Crystal, System, Theory, Remark, Result
gas-phase electron-impact dissociative ionization SnH₂I + e⁻ → I⁺ + SnH₂ + 2e⁻, -, ωB97M-V//ωB97X-D3(BJ), not checked against measurements, 0 K thermochemical threshold energy 11.96 eV
gas-phase dissociation RuCpH(CO)2 → RuCp(CO)2 + H, -, PBE0-D3(BJ)//ωB97X-D3(BJ), not checked against measurements, BDE(0 K) 3.06 eV
structurally distorted (100)-oriented cubic TaN with a bare surface, "O atom (bonded to H and C, and to Ta of the surface) of intact adsorbed HCOOH, 0.65 nm⁻² coverage", RPBE ΔSCF on r2SCAN+rVV10 geometries, "not checked against measurements; the thin slab distorts; the surface is metastable, as it has a lower form; the slab is probably too thin, so it may be 0.4 eV off; at best metastable, as a reacted form is lower", "O 1s BE shift (adsorbate-free surface WF added, ref. O bound to H and C in HCOOH gas) -3.97 eV"
clean Cu(111), "reaction RuO4 → RuO4* (between the inhibitors) at a full inhibitor layer of aniline (bound by aniline → C6H6N* + ½ H2; 5.4 per nm²), less one molecule per cell,, A = 1.48 nm², P = 10 Pa", transition-state theory on rev-vdW-DF2//r2SCAN+rVV10, "not checked against measurements; from a constrained structure, not a true saddle; the top may be a constrained point on the way into the layer; with estimated vibrations", log10(k_rev/s⁻¹) at 250 °C -14.8; log10 of the reactive sticking probability at 250 °C -10.2
a-SiO₂ (4.1 OH/nm²), "reaction AsH3 → AsH2* + H* (with the H going to the surface's O, opening one of the surface's Si-O bonds), A = 1.45 nm², P = 10 Pa", transition-state theory on rev-vdW-DF2//r2SCAN+rVV10, this method missed its lab check on sticking probabilities; one patch of a glass that a learned potential made; the slab has a lower form, "Arrhenius activation energy of the reaction from the adsorbed state at 250 °C 2.11 eV; base-10 logarithm of the unimolecular rate constant from the adsorbed state in s⁻¹ at 250 °C -8.3; log10(k_rev/s⁻¹) at 250 °C 3.1; log10 of the site-normalised forward rate (s⁻¹) at 250 °C, reverse step neglected -15.8"
pristine TiN(100) against an amorphous SiO₂ surface carrying 4.1 OH groups per nm², "initial uptake of bis(cyclopentadienyl)ruthenium after the inhibitor aniline (100 Pa; a layer with a one-molecule gap in each cell wherever it stays), precursor pressure of 10 Pa", transition-state theory on rev-vdW-DF2//r2SCAN+rVV10 (no better than guessing on published processes), "this method missed its lab check on sticking probabilities; first steps on ideal surfaces, not a film's selectivity; one patch of a glass that a learned potential made; the slab has a lower form; this approach missed its lab check on selectivity; uptake on TiN(100) is rough", "lg of the uptake rate on TiN(100) relative to that on SiO₂, at 250 °C 10.7; lg of the uptake rate on TiN(100) relative to that on SiO₂, at 350 °C 8.4"
non-crystalline Ga-Zn oxide of metal composition Ga:Zn = 1:2, "Ga atom (bonded to 4 O at 1.80 to 1.90 Å), pristine, quenched model 2", LAK on r2SCAN geometries, "such values missed their lab check; a learned potential made the glass; the sign means little, as η is near 1", ⁷¹Ga C_Q 14.0 MHz
electron-impact dissociative attachment of LaBr₃ gas forming LaBr₂ and Br⁻, -, ωB97M-V//ωB97X-D3(BJ), not checked against measurements, 0 K thermochemical threshold energy 1.46 eV